{"compound": "Pb on Sn's site in free-standing monolayer 1T-SnSe2", "method": "r²SCAN+rVV10", "remark": "such values missed their lab check", "acceptor ionization energy (0/-1) [eV]": 1.03, "(0/-1) thermodynamic transition level below the conduction band edge [eV]": 0.08, "(0/-1) charge transition level relative to the vacuum level [eV]": -5.31, "(-1/-2) thermodynamic transition level above the valence band edge [eV]": 1.59, "(-1/-2) thermodynamic transition level below the conduction band edge [eV]": -0.48, "(-1/-2) charge transition level relative to the vacuum level [eV]": -4.75}